First-principles data

Within transition-state theory on r2SCAN+rVV10 (no better than guessing on published processes), the initial uptake of MoCl5 after the inhibitor acetic acid (100 Pa; a full layer wherever it stays) on bare Pt(111) versus amorphous SiO2 with 4.1 OH per nm² (precursor at 10 Pa) (remark: this method missed its lab check on sticking probabilities; first steps on ideal surfaces, not a film's selectivity; one patch of a glass that a learned potential made; the limits are for a further step that takes 1 s or no time; the slab has a lower form; this approach missed its lab check on selectivity) is found to have a lower bound on the uptake rate on Pt(111) relative to that on SiO2 at 250 °C, as log10 of -5.4 and an upper limit of log10 of the uptake rate on Pt(111) over that on SiO2 at 250 °C of 17.7.